Simulation summary

According to DFT-PBEsol, willemite-II silicon nitride in I-43d (+0.75% axial strain in the [111] direction) has a lattice constant a of 6.467 Å, a density of 3.446 g/cm³, a mean distance to the nearest neighbour of 1.748 Å, a shortest distance from N to its first shell of neighbours of 1.747 Å, a longest distance from N to its first shell of neighbours of 1.753 Å and a mean transverse strain of -0.132 %. Experiment gives unstrained Si3N4 (β, hexagonal, P63/m) a density of 3.19 g/cm³ (theoretical density).
At the DFT-PBE level, Ge1 Ni1 Pt3 Si3 in Pm shows a lattice constant a of 5.544 Å, a lattice constant b of 3.592 Å, a lattice constant c of 6.036 Å, a density of 11.06 g/cm³, a mean distance to the nearest neighbour of 2.397 Å and a β of the conventional cell of 90.14 °.
According to DFT-PBEsol, Cd1 Ga2 Pd1 Sr1 in P4/nmm has a lattice constant a of 4.405 Å, a lattice constant c of 10.90 Å, a density of 7.000 g/cm³ and a mean distance to the nearest neighbour of 2.725 Å.
According to DFT-PBEsol, Hf1 O6 Sr2 Ti1 in Amm2 (under biaxial strain of +1% in the (001) plane) has a lattice constant a of 7.999 Å, a lattice constant b of 5.752 Å, a lattice constant c of 5.694 Å, a density of 6.307 g/cm³, a mean distance to the nearest neighbour of 2.079 Å and a shortest distance from Ti to its first shell of neighbours of 1.866 Å.
At the DFT (r2SCAN) level, Ca5 O6 Zn1 in P-6m2 (under biaxial strain of +1.5% in the (0001) plane) shows a lattice constant a of 4.008 Å, a lattice constant c of 13.88 Å, a density of 3.111 g/cm³, a mean distance to the nearest neighbour of 2.229 Å, a shortest distance from Zn to its first shell of neighbours of 2.116 Å and a longest distance from Zn to its first shell of neighbours of 2.314 Å.
According to PBE+U, Li4TiVO6 in C2/c has a lattice constant a of 5.083 Å, a lattice constant b of 8.806 Å, a lattice constant c of 9.775 Å and a β of the conventional cell of 99.90 °.
At the DFT-PBEsol level, ScSi2TaO8 in I-4m2 (-0.75% biaxial strain in the (110) plane) shows a lattice constant a of 6.493 Å, a lattice constant c of 5.872 Å, a density of 5.502 g/cm³, a mean distance to the nearest neighbour of 1.701 Å, a shortest distance from Si to its first shell of neighbours of 1.627 Å and a longest distance from Si to its first shell of neighbours of 1.628 Å.
At the DFT-PBEsol level, Mo1 S1 Te1 in F-43m shows a lattice constant a of 10.14 Å, a density of 6.511 g/cm³ and a mean distance to the nearest neighbour of 2.505 Å.
At the DFT-PBEsol level, MnFeO3 in R3c (at 12 GPa) shows a lattice constant a of 4.639 Å, a density of 6.348 g/cm³, a mean distance to the nearest neighbour of 1.855 Å, a shortest distance from O to its first shell of neighbours of 1.851 Å, a longest distance from O to its first shell of neighbours of 1.940 Å and a change in volume of -12.28 %. Experiment gives MnFeO3 (bixbyite, Ia-3) at ambient pressure a density of 5.032 g/cm³ (X-ray).
According to rev-vdW-DF2, Cd1 Ge1 Sb2 Te5 in P3m1 (under biaxial strain of -2% in the (0001) plane) has a lattice constant a of 4.234 Å, a lattice constant c of 17.26 Å, a density of 6.610 g/cm³, a mean distance to the nearest neighbour of 2.996 Å, a shortest distance from Cd to its first shell of neighbours of 3.004 Å and a longest distance from Cd to its first shell of neighbours of 3.020 Å.
According to DFT-PBE, As1 In2 Sb1 in P-4m2 (under biaxial strain of +1% in the (001) plane) has a lattice constant a of 4.584 Å, a lattice constant c of 6.335 Å, a density of 5.317 g/cm³, a mean distance to the nearest neighbour of 2.758 Å, a shortest distance from Sb to its first shell of neighbours of 2.847 Å and a longest distance from Sb to its first shell of neighbours of 2.847 Å.
According to DFT-PBE, Zn2PbSn in Pm (+1% biaxial strain in the (001) plane) has a lattice constant a of 4.198 Å, a lattice constant b of 4.208 Å, a lattice constant c of 5.613 Å, a density of 8.182 g/cm³, a mean distance to the nearest neighbour of 2.781 Å and a shortest distance from Sn to its first shell of neighbours of 2.960 Å.
According to DFT (r2SCAN), Ge5 Si4 Sn1 in Cm (-2% axial strain in the [001] direction) has a lattice constant a of 13.21 Å, a lattice constant b of 4.011 Å, a lattice constant c of 9.595 Å, a density of 4.430 g/cm³, a mean distance to the nearest neighbour of 2.398 Å and a shortest distance from Si to its first shell of neighbours of 2.361 Å.
According to DFT-PBEsol, Pd2Au in P63/mmc (at 6 GPa) has a lattice constant a of 4.467 Å, a lattice constant c of 5.275 Å, a density of 14.93 g/cm³, a mean distance to the nearest neighbour of 2.598 Å and a mean distance from the Pd site to its first shell of neighbours of 2.817 Å.
According to DFT-PBEsol, Al1 As4 Ga5 P2 in R3 has a lattice constant a of 6.822 Å, a lattice constant c of 19.48 Å, a density of 4.677 g/cm³, a mean distance to the nearest neighbour of 2.397 Å, a shortest distance from Ga to its first shell of neighbours of 2.373 Å and a longest distance from Ga to its first shell of neighbours of 2.462 Å.
At the DFT (LDA) level, Cu1 Ge1 In2 O6 in P-6m2 (under biaxial strain of -3% in the (11-20) plane) shows a lattice constant a of 3.370 Å, a lattice constant c of 11.05 Å, a density of 6.781 g/cm³, a mean distance to the nearest neighbour of 1.892 Å, a shortest distance from In to its first shell of neighbours of 2.086 Å and a longest distance from In to its first shell of neighbours of 2.374 Å.
At the DFT-PBEsol level, Ge1 Si3 Ti2 Zr2 in Pm shows a lattice constant a of 5.167 Å, a lattice constant b of 3.724 Å, a lattice constant c of 6.731 Å, a density of 5.578 g/cm³, a mean distance to the nearest neighbour of 2.548 Å and a β of the conventional cell of 90.09 °.
At the DFT-PBEsol level, Al2 N5 Sc2 Y1 in R3m (under biaxial strain of -3% in the (0001) plane) shows a lattice constant a of 3.021 Å, a lattice constant c of 38.51 Å, a density of 4.958 g/cm³, a mean distance to the nearest neighbour of 2.142 Å, a shortest distance from Sc to its first shell of neighbours of 2.185 Å and a longest distance from Sc to its first shell of neighbours of 2.189 Å.
According to DFT-PBEsol, Co1 La2 O6 Ti1 in Fm-3m has a lattice constant a of 7.689 Å, a density of 7.021 g/cm³ and a mean distance to the nearest neighbour of 2.081 Å.
According to DFT (r2SCAN), NbAg in Pmma has a lattice constant a of 4.750 Å, a lattice constant b of 2.752 Å, a lattice constant c of 5.308 Å, a density of 9.613 g/cm³, a mean distance to the nearest neighbour of 2.752 Å and a shortest distance from Ag to another atom of 2.752 Å.
According to DFT-PBEsol, Ga1 N8 Sc5 Y2 in P4/mmm has a lattice constant a of 4.588 Å, a lattice constant c of 8.996 Å, a density of 5.124 g/cm³, a mean distance to the nearest neighbour of 2.213 Å, a shortest distance from Sc to its first shell of neighbours of 2.187 Å and a longest distance from Sc to its first shell of neighbours of 2.296 Å.
At the DFT (r2SCAN) level, La1 O6 Ti2 Y1 in P4/mmm (P = 1.5 GPa) shows a lattice constant a of 3.891 Å, a lattice constant c of 7.773 Å, a density of 5.920 g/cm³, a mean distance to the nearest neighbour of 2.095 Å and a mean distance from the Ti site to its 6 nearest neighbours of 1.945 Å.
According to DFT-PBEsol, NbCoAl2 in P4/mmm (no spin) has a lattice constant a of 3.838 Å, a lattice constant c of 3.822 Å, a density of 6.071 g/cm³ and a mean distance to the nearest neighbour of 2.708 Å.
At the DFT-PBEsol level, O8 Si3 Ti1 in R-3m shows a lattice constant a of 5.381 Å, a lattice constant c of 53.89 Å, a density of 1.918 g/cm³, a mean distance to the nearest neighbour of 1.630 Å, a shortest distance from Si to its first shell of neighbours of 1.607 Å and a longest distance from Si to its first shell of neighbours of 1.633 Å.